Calculated properties

* a-Ti0.50(Si,Ge)0.50/Si0.5Ge0.5 junction (sample 3) with one Ge atom of the amorphous film (site 13, next to 8 Ti and 1 Si) replaced by Ga: a tunnelling model on r2SCAN (VASP, relaxed) log₁₀ of contact resistivity ρc in Ω-cm² -9.01
* substitutional As on Si site 4 (3 Ti and 3 Si neighbors) in layer 2 of the a-Ti0.50Si0.50/Si interface (sample 17): a tunnelling model on HSE06+SOC log₁₀ of contact resistivity ρc in Ω-cm² -9.13
* In substituting for Si in plane 2 (site 1, 4 Si neighbors) at the a-Ti0.50Si0.50/Si interface, sample 4: a tunnelling model on r2SCAN (VASP, relaxed, spin orbit: False) log₁₀ of contact resistivity ρc in Ω-cm² -8.83
* In for Si in plane 2 (site 4, with 4 Si as neighbours) at a contact of amorphous Mo0.33Si0.67 on Si, sample 2: a tunnelling model on HSE06+SOC log₁₀ of contact resistivity ρc in Ω-cm² -8.72
* Ga for Si in plane 4 (site 2, with 4 Si as neighbours) at a contact of amorphous Co0.50Si0.50 on Si, sample 2: a tunnelling model on r2SCAN (our DFT code, unrelaxed) log₁₀ of contact resistivity ρc in Ω-cm² -9.42
* B substituting for Si in plane 4 (site 1, 4 Si neighbors) at the a-Ni0.50Si0.50/Si interface, sample 1: a tunnelling model on r2SCAN (VASP, relaxed) log₁₀ of contact resistivity ρc in Ω-cm² -9.41
* P for Si in the film (site 16, with 3 Ti, 1 Ge and 4 Si as neighbours) at a contact of amorphous Ti0.50(Si,Ge)0.50 on Si0.5Ge0.5, wide sample 10: a tunnelling model on r2SCAN (VASP, relaxed) log₁₀ of contact resistivity ρc in Ω-cm² -8.92
* amorphous Ti0.50(Si,Ge)0.50 contact to Si0.5Ge0.5 with Si replaced by As at film site 7 (neighbouring atoms 7 Ti, 2 Ge and 1 Si, wide sample 3): a tunnelling model on r2SCAN (VASP, relaxed) log₁₀ of contact resistivity ρc in Ω-cm² -9.00
* Al substituting for Si in plane 2 (site 3, 4 Si neighbors) at the a-Ni0.50Si0.50/Si interface, sample 4: a tunnelling model on HSE06+SOC (our DFT code) log₁₀ of contact resistivity ρc in Ω-cm² -9.29
* Se for Si in plane 1 (site 1, with 4 Si as neighbours) at a contact of amorphous Ni0.50Si0.50 on Si, sample 3: a tunnelling model on r2SCAN (VASP, unrelaxed) log₁₀ of contact resistivity ρc in Ω-cm² -9.42
* Se substituting for Si in plane 3 (site 3, 4 Si neighbors) at the a-Co0.50Si0.50/Si interface, sample 2: a tunnelling model on r2SCAN (VASP, relaxed) log₁₀ of contact resistivity ρc in Ω-cm² -9.49
* Sn for Si in plane 4 (site 1, with 4 Si as neighbours) at a contact of amorphous Mo0.33Si0.67 on Si, sample 2: a tunnelling model on HSE06+SOC log₁₀ of contact resistivity ρc in Ω-cm² -9.11